At the r²SCAN + T-matrix and Boltzmann transport level, silicon-site iron (Fe$_{\mathrm{Si}}$) in 4H-SiC (polytype 4H, Si h-site, defect charge -1, spin 2S = 5, no carrier-phonon scattering, orientational average) (remark: this method missed its lab check on dopants that give free carriers; the defect's scattering is probably a little low; leaves out scattering by the defect's spin or reorientation) shows a lattice thermal conductivity at 300 K (1e17 defects/cm³) of 428 W/(m K), a lattice thermal conductivity at 300 K (1e18 defects/cm³) of 420 W/(m K), a lattice thermal conductivity at 300 K (1e19 defects/cm³) of 365 W/(m K), a lattice thermal conductivity at 300 K (1e20 defects/cm³) of 229 W/(m K) and a lattice thermal conductivity at 300 K (1e21 defects/cm³) of 108 W/(m K).